Q: What does optB88-vdW give for B1 LiCl (110) (slab thickness = 14.3 Å)?
A: The ionization potential is 6.66 eV.

Q: What does GFN1-xTB (tight binding) give for trigonal Si₃C (space group P3m1)?
A: The density of states within about 0.4 eV of the Fermi level is 0.181 states/eV per atom.

Task: estimate the MACE-MPA-0+D3(BJ) (machine-learned potential) result for the neutral chlorine vacancy (V_Cl) (next to 6 K) in cubic ordered Cs₀.₂₅K₀.₇₅Cl (space group Pm3̄m) (32-atom supercell, referenced to the pure elements).
Answer: formation energy 4.39 eV

Experiment gives InN (P63mc) an electron affinity of 5.8 eV (approximate).
Q: What does GGA-PBE give for wurtzite InN (112̄0) (slab thickness = 5.4 Å)?
A: The electron affinity is 4.81 eV.

Q: What does revPBE give for the (11-20) surface of AuAgI2 (space group R3m) (4.6 Å film)?
A: The electron affinity is 3.07 eV.

Q: What does GGA-PBEsol give for a neutral Nb vacancy in a sheet of NbSe2 (under +2.4% of biaxial strain in its plane, 36-atom cell, Nb-rich)?
A: The formation energy is 5.16 eV.

Task: estimate the GGA-PBE result for rhombohedral ZnSnTe₃ (space group R3m).
Answer: calculated band gap 0.00 eV

Q: What does PBE0@PBE give for orthorhombic HfSnS₄ (110) (space group Imma) (slab thickness = 7.7 Å)?
A: The electron affinity is 4.66 eV.

Q: What does GGA-PBEsol give for B2 MgAu (110) (slab thickness = 11.5 Å) (remark: doubtful)?
A: The density of states within about 0.2 eV of the Fermi level is 0.274 states/eV per atom.

Q: What does DFT-LDA give for monoclinic ScIn₂Cu₃O₆ (space group C2/m)?
A: The volume is 13.1 Å³/atom.

Task: estimate the PET-OMat-S (machine-learned potential) result for hexagonal ZrSiC₂ (space group P6₃mc).
Answer: volume 13.6 Å³/atom

Task: estimate the SevenNet-0 (machine-learned potential) result for K2Se3 (space group Cmc21).
Answer: formation energy -0.82 eV/atom

Q: What does GGA-PBEsol give for a sheet of Zr4S6TeSe?
A: The energy of mixing from Zr2S3Se and Zr2S3Te as such sheets is 1.841 meV/atom.

Task: estimate the PBE+D3(BJ) result for trigonal ordered PbBr₀.₅I₁.₅ (space group P3m1).
Answer: lattice constant a 4.519 Å and lattice constant c 13.63 Å

Task: estimate the rev-vdW-DF2 result for a neutral antimony interstitial (Sbᵢ) in trigonal GeBiSb₃Te₇ (space group P3m1) (36-atom simulation cell).
Answer: largest shift of a host atom 0.447 Å

Task: estimate the vdW-DF2 result for a two-dimensional (2D) nanosheet of ordered Hf₀.₅Zr₀.₅S₃.
Answer: electron affinity 5.04 eV

Task: estimate the GGA-PBEsol result for orthorhombic W₂Re (001) (space group Fmmm) (slab thickness = 13.2 Å).
Answer: density of states at the Fermi level 0.904 states/eV per atom

Q: What does MS2 give for a sheet of MgHgI4 (space group P21/m) (1 layer)?
A: The ionization potential is 6.39 eV.

Task: estimate the GGA-PBE result for trigonal Ga₃SbAs₂ (112̄0) (space group P3m1) (slab thickness = 8.4 Å).
Answer: surface energy 0.46 J/m2

Q: What does GGA-PBE give for a neutral tin antisite on the tellurium site (Sn_Te) (6-fold site) in monoclinic SnGe₃Se₂Te₂ (space group Pm) (32-atom supercell, referenced to the pure elements)?
A: The formation energy is 1.43 eV.

Task: estimate the PBE+D3(BJ) result for tetragonal Ge₂CO₂ (space group I4̄m2) (remark: doubtful: differences from other cells or methods may come from unequal k-meshes, smearings or other settings).
Answer: hole mass (harmonic mean over directions) 0.644 m_e

Q: What does GGA-PBEsol give for the neutral indium vacancy (V_In) (next to 1 As and 3 Sb) in trigonal ordered InAs₀.₅Sb₀.₅ (space group P3m1) (36-atom supercell, referenced to the pure elements) (remark: doubtful)?
A: The formation energy is 1.83 eV.

Task: estimate the PBE0@PBE result for a two-dimensional (2D) nanosheet of Sn₂Ge₂Se₃S (remark: doubtful).
Answer: ionization potential 5.25 eV

Task: estimate the PBE+D3 result for tetragonal Ga₂AlP₃ (100) (space group I4̄m2) (slab thickness = 5.8 Å) (remark: doubtful: it includes the strain energy of another functional's geometry).
Answer: surface energy 1.07 J/m2